DFT results

We ran Boltzmann equation in r2SCAN on Ca4PdO6 (R-3c) and found that its wave-like tunneling fraction of the lattice thermal conductivity at room temperature from the Boltzmann transport equation with r2SCAN is 13.84 %, its lattice thermal conductivity anisotropy ratio κ_max/κ_min at room temperature (BTE, r2SCAN) is 1.57, its r2SCAN BTE phonon thermal conductivity κph in the direction of poorest heat conduction at room temperature is 3.46 W/m·K, its r2SCAN BTE mode-averaged phonon linewidth normalized by frequency at room temperature is 2.05 % and its orientationally averaged κ_lat at room temperature from r2SCAN is 4.13 W/m·K.
When 6H-SiC (P63mc) is calculated with Boltzmann equation in r2SCAN, the wave-like tunneling fraction of the lattice thermal conductivity at room temperature from the Boltzmann transport equation with r2SCAN is 0.20 %, the lattice thermal conductivity anisotropy ratio κ_max/κ_min at room temperature (BTE, r2SCAN) is 1.57, the r2SCAN BTE phonon thermal conductivity κph in the direction of poorest heat conduction at room temperature is 267.30 W/m·K, the r2SCAN BTE mode-averaged phonon linewidth normalized by frequency at room temperature is 0.13 %, the mean κ_lat at room temperature obtained by solving the phonon Boltzmann equation with r2SCAN force constants is 369.49 W/m·K and the average lattice thermal conductivity at room temperature for a grain size of 20 nm (r2SCAN) is 30.5 W/m·K. In the lab, SiC (P63mc) shows a thermal conductivity of 4.9 W/(cm K) (6H, 293 K, doping 1e17 cm-3).
When La3InO6 (Cmc2_1) is calculated with Boltzmann equation in r2SCAN, the wave-like tunneling fraction of the lattice thermal conductivity at room temperature from the Boltzmann transport equation with r2SCAN is 12.18 %, the lattice thermal conductivity anisotropy ratio κ_max/κ_min at room temperature (BTE, r2SCAN) is 1.47, the lattice thermal conductivity along the least conductive direction at room temperature (r2SCAN) is 2.64 W/m·K, the r2SCAN BTE mode-averaged phonon linewidth normalized by frequency at room temperature is 2.72 % and the mean κ_lat at room temperature obtained by solving the phonon Boltzmann equation with r2SCAN force constants is 3.17 W/m·K.
We ran Boltzmann equation in r2SCAN on CaY2O4 (Fd-3m) and found that its wave-like tunneling fraction of the lattice thermal conductivity at room temperature from the Boltzmann transport equation with r2SCAN is 2.74 %, its lattice thermal conductivity anisotropy ratio κ_max/κ_min at room temperature (BTE, r2SCAN) is 1.00, its r2SCAN BTE phonon thermal conductivity κph in the direction of poorest heat conduction at room temperature is 16.61 W/m·K, its mean phonon Γ/ω (r2SCAN, 300 K) is 1.3 % and its mean κ_lat at room temperature obtained by solving the phonon Boltzmann equation with r2SCAN force constants is 16.61 W/m·K.
When K2PtO2 (Immm) is calculated with Boltzmann equation in r2SCAN+rVV10, the wave-like tunneling fraction of the lattice thermal conductivity at room temperature from the Boltzmann transport equation with r2SCAN is 0.87 %, the lattice thermal conductivity anisotropy ratio κ_max/κ_min at room temperature (BTE, r2SCAN) is 8.22, the r2SCAN BTE phonon thermal conductivity κph in the direction of poorest heat conduction at room temperature is 4.18 W/m·K, the r2SCAN BTE mode-averaged phonon linewidth normalized by frequency at room temperature is 1.53 % and the mean κ_lat at room temperature obtained by solving the phonon Boltzmann equation with r2SCAN force constants is 14.60 W/m·K.
When TiSn2O6 (P4_2/mnm) is calculated with Boltzmann equation in r2SCAN, the wave-like tunneling fraction of the lattice thermal conductivity at room temperature from the Boltzmann transport equation with r2SCAN is 2.84 %, the lattice thermal conductivity anisotropy ratio κ_max/κ_min at room temperature (BTE, r2SCAN) is 1.20, the r2SCAN BTE phonon thermal conductivity κph in the direction of poorest heat conduction at room temperature is 17.64 W/m·K, the r2SCAN BTE mode-averaged phonon linewidth normalized by frequency at room temperature is 1.43 %, the mean κ_lat at room temperature obtained by solving the phonon Boltzmann equation with r2SCAN force constants is 18.79 W/m·K and the average lattice thermal conductivity at room temperature for a grain size of 20 nm (r2SCAN) is 6.33 W/m·K.
We ran Boltzmann equation in r2SCAN+rVV10 on SiTeS (P2_1/c) and found that its wave-like tunneling fraction of the lattice thermal conductivity at room temperature from the Boltzmann transport equation with r2SCAN is 2.98 %, its lattice thermal conductivity anisotropy ratio κ_max/κ_min at room temperature (BTE, r2SCAN) is 4.08, its lowest directional κL at room temperature (r2SCAN+vdW) is 0.79 W/m·K, its r2SCAN+vdW average phonon linewidth-to-frequency ratio at room temperature is 1.3 % and its mean κ_lat at room temperature obtained by solving the phonon Boltzmann equation with r2SCAN force constants is 1.90 W/m·K.
We ran Boltzmann equation in r2SCAN on chalcopyrite magnesium silicon arsenide (I-42d) and found that its wave-like tunneling fraction of the lattice thermal conductivity at room temperature from the Boltzmann transport equation with r2SCAN is 0.59 %, its lattice thermal conductivity anisotropy ratio κ_max/κ_min at room temperature (BTE, r2SCAN) is 1.01, its r2SCAN BTE phonon thermal conductivity κph in the direction of poorest heat conduction at room temperature is 21.06 W/m·K, its r2SCAN BTE mode-averaged phonon linewidth normalized by frequency at room temperature is 0.53 % and its mean κ_lat at room temperature obtained by solving the phonon Boltzmann equation with r2SCAN force constants is 21.16 W/m·K.
We ran Boltzmann equation in r2SCAN on CuHgSe2 (I-42d) and found that its wave-like tunneling fraction of the lattice thermal conductivity at room temperature from the Boltzmann transport equation with r2SCAN is 6.05 % and its r2SCAN BTE mode-averaged phonon linewidth normalized by frequency at room temperature is 4.58 %.
We ran Boltzmann equation in r2SCAN on yttrium calcium oxyborate (Ca4YO(BO3)3) (Cm) and found that its wave-like tunneling fraction of the lattice thermal conductivity at room temperature from the Boltzmann transport equation with r2SCAN is 34.00 %, its maximum-to-minimum directional phonon thermal conductivity ratio at room temperature from the r²SCAN functional is 1.4, its lattice thermal conductivity along the least conductive direction at room temperature (r2SCAN) is 1.59 W/m·K, its mean phonon Γ/ω (r2SCAN, 300 K) is 5.7 % and its mean κ_lat at room temperature obtained by solving the phonon Boltzmann equation with r2SCAN force constants is 1.83 W/m·K. In the lab, it shows a thermal conductivity of 3.01 W/(m K) (single crystal, along Z, 293 K, along dielectric axis Z).
We ran Boltzmann equation in r2SCAN on Ge(TeO3)2 (P21/c) and found that its wave-like tunneling fraction of the lattice thermal conductivity at room temperature from the Boltzmann transport equation with r2SCAN is 3.00 %, its lattice thermal conductivity anisotropy ratio κ_max/κ_min at room temperature (BTE, r2SCAN) is 2.48, its r2SCAN BTE phonon thermal conductivity κph in the direction of poorest heat conduction at room temperature is 4.55 W/m·K, its r2SCAN BTE mode-averaged phonon linewidth normalized by frequency at room temperature is 1.30 % and its orientationally averaged κ_lat at room temperature from r2SCAN is 7.35 W/m·K.
When LuYO2(O2) (Cm) is calculated with Boltzmann equation in r2SCAN, the wave-like tunneling fraction of the lattice thermal conductivity at room temperature from the Boltzmann transport equation with r2SCAN is 1.01 %, the lattice thermal conductivity anisotropy ratio κ_max/κ_min at room temperature (BTE, r2SCAN) is 1.43, the lattice thermal conductivity along the least conductive direction at room temperature (r2SCAN) is 12.52 W/m·K, the r2SCAN BTE mode-averaged phonon linewidth normalized by frequency at room temperature is 1.21 % and the mean κ_lat at room temperature obtained by solving the phonon Boltzmann equation with r2SCAN force constants is 15.72 W/m·K.
When barium metasilicate (BaSiO3) (P-1) is calculated with Boltzmann equation in r2SCAN, the wave-like tunneling fraction of the lattice thermal conductivity at room temperature from the Boltzmann transport equation with r2SCAN is 22.62 %, the maximum-to-minimum directional phonon thermal conductivity ratio at room temperature from the r²SCAN functional is 1.65, the lattice thermal conductivity along the least conductive direction at room temperature (r2SCAN) is 0.91 W/m·K, the mean phonon Γ/ω (r2SCAN, 300 K) is 2.9 % and the mean κ_lat at room temperature obtained by solving the phonon Boltzmann equation with r2SCAN force constants is 1.16 W/m·K.
When CuMg2InSe4 (Cm) is calculated with Boltzmann equation in r2SCAN, the wave-like tunneling fraction of the lattice thermal conductivity at room temperature from the Boltzmann transport equation with r2SCAN is 3.00 %, the maximum-to-minimum directional phonon thermal conductivity ratio at room temperature from the r²SCAN functional is 1.38, the lattice thermal conductivity along the least conductive direction at room temperature (r2SCAN) is 3.20 W/m·K, the mean phonon Γ/ω (r2SCAN, 300 K) is 2.5 % and the mean κ_lat at room temperature obtained by solving the phonon Boltzmann equation with r2SCAN force constants is 3.84 W/m·K.
When Ga3SiCN3 (Pm) is calculated with Boltzmann equation in r2SCAN, the wave-like tunneling fraction of the lattice thermal conductivity at room temperature from the Boltzmann transport equation with r2SCAN is 0.06 %, the lattice thermal conductivity anisotropy ratio κ_max/κ_min at room temperature (BTE, r2SCAN) is 1.26, the r2SCAN BTE phonon thermal conductivity κph in the direction of poorest heat conduction at room temperature is 120.88 W/m·K, the r2SCAN BTE mode-averaged phonon linewidth normalized by frequency at room temperature is 0.29 % and the orientationally averaged κ_lat at room temperature from r2SCAN is 133.3 W/m·K.
When kesterite Cu2ZnSnSe4 (I-4) is calculated with Boltzmann equation in r2SCAN, the wave-like tunneling fraction of the lattice thermal conductivity at room temperature from the Boltzmann transport equation with r2SCAN is 2.00 % and the r2SCAN BTE mode-averaged phonon linewidth normalized by frequency at room temperature is 2.60 %.